Calculated properties

crystal & symmetry & case & theory & remark & result \\
\hline
2H-NbTe2 & - & neutral Te-on-Nb antisite defect (Te_{Nb}), 24-atom cell, Te-rich growth conditions & vdW-DF-cx & doubtful: it includes the strain energy of another functional's geometry & formation energy 1.20 eV \\
LiNbO2 & P63/mmc, No. 194 & Se substituting for O (Se_{O}), 1 in every 16 substituted & vdW-DF & doubtful: it includes the strain energy of another functional's geometry & substitution energy 5.51 eV \\
CaMgScIn & F-43m, No. 216 & - & GGA-PBEsol & - & near-Fermi-level density of states (DOS, window half-width ≈ 0.4 eV) 0.690 states/eV per atom \\
Hf3ZrFe4 & P4/mmm, No. 123 & (110) slab, 4.4 Å thick & HSE06 & doubtful & near-Fermi-level density of states (DOS, window half-width ≈ 0.2 eV) 0.524 states/eV per atom \\
Rb5AgAs2 & R-3m, No. 166 & - & r²SCAN & - & m_e* 0.21 m0 \\
Ba5Mg4In4 & C2/m, No. 12 & (101) slab, 14.1 Å thick & r2SCAN+SOC & - & work function 2.47 eV \\
Mn2Rh3Sb & P-3m1 & (10-10) surface, 15.0 Å film & HSE06 & - & near-Fermi-level density of states (DOS, window half-width ≈ 0.2 eV) 0.316 states/eV per atom; electron spin polarization in an energy window around E_F 2.90 %; maximum spin magnetic moment on a single atom 4.421 Bohr magnetons \\
B2S2O9 & C2 & sheet, 1 layer & rVV10 & - & calculated bandgap 6.57 eV \\
PbCdSTe & Pmm2, No. 25 & neutral vacancy on the S sublattice (V_{S}) (next to 2 Cd and 4 Pb), 32-atom cell, μ_i = μ_i(pure element) & r2SCAN+rVV10 & - & formation energy 2.24 eV \\
CoCu2Al & R3m, No. 160 & (11-20) slab, 5.2 Å thick & r²SCAN & - & work function 4.30 eV \\
Sr2PtIn6 & P-3m1, No. 164 & (10-10) slab, 5.7 Å thick & GGA-PBEsol & doubtful & near-Fermi-level density of states (DOS, window half-width ≈ 0.2 eV) 0.480 states/eV per atom \\
Sr2Ca2SbBiO & I4mm, No. 107 & - & SevenNet-l3i5+D3(BJ) (machine-learned potential) & - & G_Hill 20.82 GPa; Hill Young's modulus E_H 54.49 GPa; elastic modulus C11 81.39 GPa; elastic modulus C12 41.44 GPa; elastic modulus C13 27.98 GPa; elastic modulus C33 72.46 GPa \\
Mo4S5Se2Te & - & neutral vacancy on the Mo sublattice (V_{Mo}) (next to 5 S and 1 Te) in a sheet, calculated in a cell of 36 atoms & HSE06 & doubtful: the run may have ended in a false, metastable or unconverged electronic or spin state & calculated largest energy gap near the Fermi level 0.572 eV; net spin magnetic moment per cell 0.000 Bohr magnetons; maximum spin magnetic moment on a single atom 0.057 Bohr magnetons \\
TlI3 & Pnma, No. 62 & - & optPBE-vdW & - & calculated bandgap 1.81 eV \\
TlCoBiCl6 & P312 & O substituting for Cl, 1 in 18 & r²SCAN & - & net spin magnetic moment per cell 10 Bohr magnetons; maximum spin magnetic moment on a single atom 2.736 Bohr magnetons \\
InVO4 & - & (001) film, ca. 7 Å thick, outermost oxygen exchanged for selenium & GGA-PBEsol & - & near-Fermi-level density of states (DOS, window half-width ≈ 0.2 eV) 0.395 states/eV per atom; electron spin polarization in an energy window around E_F 56.88 % \\
Cd5HgS3Se3 & P3m1, No. 156 & neutral vacancy on the Se sublattice (V_{Se}) (next to 3 Cd and 1 Hg), 48-atom cell, μ_i = μ_i(pure element) & PET-OMAD-S (machine-learned potential) & - & formation energy 1.86 eV \\
Ba2IrO4 & I4/mmm, No. 139 & - & GGA-PBEsol & - & cell volume per atom 15.1 A^3/atom \\
BiNbO4 & C2/c & (010) surface, 5.6 Å film & r2SCAN+D3(BJ)-ATM & - & ionization energy 7.83 eV \\
V5Mn6Si & Cmmm & - & r²SCAN & doubtful & near-Fermi-level density of states (DOS, window half-width ≈ 0.4 eV) 0.427 states/eV per atom; electron spin polarization in an energy window around E_F 39.53 %; maximum spin magnetic moment on a single atom 2.892 Bohr magnetons \\
SrGaAlS4 & P4/nbm, No. 125 & (100) slab, 11.0 Å thick & LAK & - & calculated minimum direct energy gap 3.612 eV \\
Fe3As & P63/mmc, No. 194 & - & PET-OMat-S (machine-learned potential) & - & cell volume per atom 12.4 A^3/atom \\
RuPd2NiGe2 & P42/nmc, No. 137 & (100) slab, 5.5 Å thick & r²SCAN & - & near-Fermi-level density of states (DOS, window half-width ≈ 0.2 eV) 0.625 states/eV per atom \\
Ca5ZnO6 & C2/m, No. 12 & Na substituting for Ca (Na_{Ca}) (site 3 of 3), 1 in every 20 substituted & HSE06 & doubtful: it includes the strain energy of another functional's geometry & substitution energy 5.42 eV \\
Cs3CdCl5 & I4/mcm & - & GGA-PBEsol & - & calculated largest energy gap near the Fermi level 3.577 eV; calculated occupied-unoccupied gap 3.577 eV \\
monoclinic ZnWO4 & - & Sn substituting for Zn (Sn_{Zn}), 1 in every 4 substituted & r²SCAN & - & calculated largest energy gap near the Fermi level 2.080 eV; calculated occupied-unoccupied gap 0.960 eV \\
tetragonal Ru2Ge3 & - & Zn substituting for Ge (Zn_{Ge}) (5-fold site), 1 in every 24 substituted & GGA-PBEsol & - & substitution energy 1.58 eV \\
ilmenite-type MgSiO3 & - & Zr substituting for Mg (Zr_{Mg}), 1 in every 8 substituted & r²SCAN & doubtful & maximum spin magnetic moment on a single atom 0.940 Bohr magnetons \\
TaMo5 & P-3m1, No. 164 & (11-20) slab, 8.9 Å thick & rev-vdW-DF2 & doubtful: it includes the strain energy of another functional's geometry & γ_surf 3.09 J/m^2 \\
W6Ag & R-3 & (10-10) surface, 6.9 Å film & HISS & - & near-Fermi-level density of states (DOS, window half-width ≈ 0.2 eV) 0.588 states/eV per atom \\
HfSn2GeO8 & Cmmm, No. 65 & - & GGA-PBEsol & - & bulk modulus K 205 GPa \\
ZrMnP & Pnma, No. 62 & Hf substituting for Zr (Hf_{Zr}), 25% Hf doping & PBEsol+DMFT & - & max. long-lived d moment (PM state) 1.666 Bohr magnetons; largest instantaneous d-shell magnetic moment 2.445 Bohr magnetons \\